Computed values

(Pb, F)-codoped TiO2 in the α-PbO2 structure (1 Pb_Ti + 2 F_O in 16 f.u.), minimum-energy configuration among those examined, symmetry P1, at zero applied stress by r²SCAN+rVV10 (remark: not checked against measurements; the α-PbO2-type cell is partly reconstructed; the α-PbO2-type cell's phonons weren't tested) => mean bond length of Ti 1.936 Å, effective coordination number of Ti 5.3, mean bond length of Pb 2.357 Å, effective coordination number of Pb 6.2
anatase-type TiO2 with Ti-site co-doping by 3 V and 1 Li per 16 formula units, minimum-energy configuration among those examined, symmetry P1, at zero applied stress by r²SCAN+rVV10 (remark: not checked against measurements) => mean bond length of Ti 1.941 Å, effective coordination number of Ti 5.8, mean bond length of V 1.785 Å, effective coordination number of V 4.4, mean bond length of Li 2.037 Å, effective coordination number of Li 5.3